Calculated properties

Compound; Space group; System; Method; N(E) within ~0.2 eV of EF [states/eV per atom]; Strain energy [meV atom⁻¹]; Mean biaxial stress (tension positive) [GPa]
HfWN; P31m; (11-20) in-plane biaxial strain of +2.4%; LDA; 0.300; 24.39; 12.17